Simulation summary

We ran DFT (r2SCAN) on a neutral vacancy on the As sublattice (V_As) in LaAsTe [Pnma, #62] (24-atom cell, chemical potentials of the pure elements) (remark: doubtful: it includes the strain energy of another functional's geometry) and found that its defect formation energy is 1.46 eV.
When a neutral vacancy on the Si sublattice (V_Si) (site 1 of 5) in CSi5 [P3m1, #156] (silicon-rich, 24 atoms/cell) is calculated with rev-vdW-DF2, the defect formation energy is 2.40 eV.
We ran DFT (LDA) on neutral antisite W on the Si sublattice (W_Si) in tetragonal WSi2 [I4/mmm, #139] (in-plane strain: -0.5% biaxial, plane: (001), cell size: 27 atoms, μ_W at the W-rich limit) (remark: doubtful: it includes the strain energy of another functional's geometry) and found that its defect formation energy is 3.40 eV.
We ran PBE+D3(BJ) on the neutral Se self-interstitial (Se_i) in Ga2TeSe [P-6m2, #187] (32-atom cell, chemical potentials of the pure elements) (remark: doubtful) and found that its defect formation energy is 0.74 eV.
We ran DFT-PBE on a neutral vacancy on the Sn sublattice (V_Sn) in Nb6PbSn [Pm-3, #200] (32-atom cell, chemical potentials of the pure elements) and found that its defect formation energy is 4.45 eV.
When a neutral vacancy on the Cu sublattice (V_Cu) (site 2 of 3) in PtCu3Al8 [C222, #21] (36-atom cell, chemical potentials of the pure elements) is calculated with RPBE (remark: doubtful: it includes the strain energy of another functional's geometry), the defect formation energy is 0.80 eV.
We ran rev-vdW-DF2 on a neutral vacancy on the Ta sublattice (V_Ta) in TaWTe4 [P-6m2, #187] (24-atom cell, chemical potentials of the pure elements) and found that its defect formation energy is 1.93 eV.
We ran PBE+D3(BJ) on neutral O in an interstitial position (O_i) in t-Te (biaxially strained by +1% in the (0001) plane, supercell of 27 atoms, pure-element chemical potentials) (remark: doubtful) and found that its defect formation energy is -0.52 eV.
When a neutral Zr vacancy in ZrTi2N3 [P-3m1] (24-atom cell, from the pure elements) is calculated with SevenNet-0 (machine-learned potential), the defect formation energy is 2.92 eV.
We ran SevenNet-0+D3(BJ) (machine-learned potential) on a neutral Te vacancy (next to 3 Ga) in InGaSeTe [P3m1] (32-atom cell, from the pure elements) and found that its defect formation energy is 1.83 eV.
We ran DFT-PBE on neutral antisite Te on the In sublattice (Te_In) in InBTeF4 [F-43m, #216] (28-atom cell, chemical potentials of the pure elements) and found that its defect formation energy is 1.18 eV.
When the neutral Mn self-interstitial (Mn_i) in Mn2Co21B6 [Fm-3m, #225] (29-atom cell, chemical potentials of the pure elements) is calculated with MACE-MPA-0 (machine-learned potential), the defect formation energy is 0.74 eV.
We ran PBE+D3(BJ) on a neutral vacancy on the S sublattice (V_S) (next to 3 Nb) in HfNbS4 [P-3m1, #164] (24-atom cell, chemical potentials of the pure elements) and found that its defect formation energy is 2.70 eV.
When a neutral monovacancy (V_Ni) in gamma-Ni (27-atom cell, chemical potentials of the pure elements) is calculated with DFT (LDA), the defect formation energy is 1.78 eV. As measured, Ni (fcc, Fm-3m) has a vacancy formation energy of 1.67 eV.
When the neutral Nb self-interstitial (Nb_i) in Nb5Se4 [I4/m, #87] (selenium-rich, 27 atoms/cell) is calculated with DFT-PBEsol, the defect formation energy is 4.06 eV.
We ran optB86b-vdW on a neutral vacancy on the Se sublattice (V_Se) in NaCl-type SnSe (selenium-rich, 32 atoms/cell) (remark: doubtful: it includes the strain energy of another functional's geometry) and found that its defect formation energy is 2.02 eV.